Simulation summary

## SnNS<sub>3</sub> in R-3, -2.4% strain applied along the [11-20] axis
vdW-DF-cx results
electronic DOS in a window of about ±0.2 eV centered on the Fermi energy: 0.235 states/eV per atom